First-principles data

[r²SCAN on r²SCAN+rVV10 geometries] unsupported (100) nanosheet comprising 8 cationic layers of t-Hf0.5Zr0.5O2 (P42/nmc), (hkl) in the 3.6 × 3.6 × 5.2 Å cell setting, Hf/Zr ordered in alternate planes, in-plane ε_xx = ε_yy = -1.5%, no adsorbates (remark: not checked against measurements): relative energy of the identically strained bulk counterpart (unstrained monoclinic P21/c bulk taken as zero) = 135.0 meV per cation
[PBEsol on r²SCAN+rVV10 geometries] unsupported (110) nanosheet comprising 6 cationic layers of t-HfO2 (P42/nmc), indexed using lattice parameters 3.6, 3.6 and 5.2 Å, applied biaxial strain of +1.5%, nothing adsorbed, symmetry-restricted geometry (remark: not checked against measurements): relative energy of the identically strained bulk counterpart (unstrained monoclinic P21/c bulk taken as zero) = 155.1 meV per cation
[PBEsol on r²SCAN+rVV10 geometries] unsupported (110) nanosheet comprising 6 cationic layers of t-ZrO2 (P42/nmc), indexed using lattice parameters 3.6, 3.6 and 5.2 Å, applied biaxial strain of +3%, nothing adsorbed, symmetry-restricted geometry (remark: not checked against measurements): relative energy of the identically strained bulk counterpart (unstrained monoclinic P21/c bulk taken as zero) = 161.9 meV per cation